Computed values

Crystal	System	Functional	Remark	Si 2p3/2 XPS binding energy referred to the vacuum level of the surface before adsorption and calibrated to a single measured peak [eV]	Si 2p3/2 core-level shift with respect to the substrate line [eV]	Si 2p3/2 XPS shift due to initial-state effects, measured from the substrate's own peak [eV]	Final-state contribution to the Si 2p3/2 core-level shift relative to the substrate peak [eV]
clean Si(100)-p(2×2) surface with asymmetric dimers	surface Si atom (bonded to 3 Si, and to Si of the adsorbate; 0.3 Å below the adsorbate-free surface's top heavy atom) beside intact adsorbed Si2Cl6, adsorbate coverage of 0.85 per nm²	r2SCAN ΔSCF on r2SCAN+rVV10 geometries	its lab check passed, but had no case like this; at best metastable, as a reacted form is lower	104.43	0.19	0.16	0.03